{"compound": "Si(111) with hydrogen termination", "system": "reaction SiHCl(g) + H* → SiH2Cl* (insertion in a surface bond) at a surface Si atom, 1.15 nm² cell", "method": "transition-state theory on rev-vdW-DF2//r2SCAN+rVV10", "remark": "not checked against measurements", "log10(r/s⁻¹) per free site from the gas at 1 Torr and 800 °C": 4.4, "log10(r/s⁻¹) per free site from the gas at 1 Torr and 1000 °C": 4.0}